{"formula": "Pt2P3N", "sg": "P21, monoclinic", "case": "-1.5% uniaxial strain along [010]", "xc": "MACE-MPA-0 (machine-learned potential)", "remark": "without LO-TO splitting", "top optical phonon [cm⁻¹]": 574}